DFT results

SevenNet-0 (machine-learned potential) run on ordered HgS₀.₅Se₀.₅ (No. 156), +3% (0001) biaxial strain finished: atomic volume = 30 Å³/atom
PET-OMat-S (machine-learned potential) run on ordered Cd₁.₅Mg₀.₅CuO₃ (No. 157) finished: atomic volume = 14 Å³/atom
PBE+D3(BJ) run on ordered MoS₁.₅Se₀.₅ (No. 156) finished: atomic volume = 18 Å³/atom
PET-MAD-S 1.6 (machine-learned potential) run on HfZr3O8 (P-4m2) finished: atomic volume = 11 Å³/atom